With DFT (r2SCAN), we obtain for AuSn2In2 in C2, #5 a N(E) within ~0.4 eV of EF of 0.380 states/eV per atom.